Formula; Symmetry; Theory; Calculated smallest direct gap [eV]
Be3S5SeZn3; P3m1, No. 156; hybrid DFT (HSE06); 3.364